Computed values

With DFT (r2SCAN), we obtain for Y_Hf in ferroelectric orthorhombic HfO2 (spin-polarized, total moment 1 μB at charge state 0 and 0 μB at charge state -1) (remark: the same atoms are lower as another defect; such barriers missed their lab check, and real ones can be far lower) a classical capture barrier from the configuration-coordinate curves (electron capture at charge 0) of 2.43 eV.